DFT results

| formula | system | functional | result |
|---|---|---|---|
| product complex of the gas-phase ligand exchange TiF4 + Al(N(CH3)2)3 → Ti(N(CH3)2)F3 + Al(N(CH3)2)2F | 2S+1 = 1 | ωB97X-D3(BJ) | Al-F distance (bond that the reaction forms) 1.67 Å; Al-F Mayer bond order (bond that the reaction forms) 1.04 |
| AlF3·(CH3)2NNH2 adduct preceding gas-phase protolysis to Al(CH3N(CH3)NH)F2 and HF | 2S+1 = 1 | ωB97X-D3(BJ) | Al-F distance (bond that the reaction breaks) 1.67 Å; Al-F Mayer bond order (bond that the reaction breaks) 1.03; H-N distance (bond that the reaction breaks) 1.02 Å; H-N Mayer bond order (bond that the reaction breaks) 0.97; Al-N distance (bond that the reaction forms) 1.97 Å; Al-N Mayer bond order (bond that the reaction forms) 0.66 |
| pre-reaction complex of the gas-phase ligand exchange AlF3 + Zn(C2H5)2 → Al(C2H5)F2 + Zn(C2H5)F | 2S+1 = 1 | ωB97X-D3(BJ) | Al-F distance (bond that the reaction breaks) 1.66 Å; Al-F Mayer bond order (bond that the reaction breaks) 1.03; Zn-C distance (bond that the reaction breaks) 1.99 Å; Zn-C Mayer bond order (bond that the reaction breaks) 0.88; Al-C distance (bond that the reaction forms) 2.93 Å; Al-C Mayer bond order (bond that the reaction forms) 0.05 |
| AlF3 + HI → AlF2I + HF TS (protolysis, gas phase) | along the singlet reaction coordinate | ωB97X-D3(BJ) | Al-F distance (breaking bond) 1.76 Å; Al-F Mayer bond order (breaking bond) 0.75; H-I distance (breaking bond) 1.81 Å; H-I Mayer bond order (breaking bond) 0.61; Al-I distance (forming bond) 2.64 Å; Al-I Mayer bond order (forming bond) 0.67 |
| the product complex of the gas-phase ligand exchange IrF6 + AlH(CH3)2 → IrHF5 + Al(CH3)2F | quartet | ωB97X-D3(BJ) | Al-F distance (bond that the reaction forms) 1.66 Å; Al-F Mayer bond order (bond that the reaction forms) 1.10 |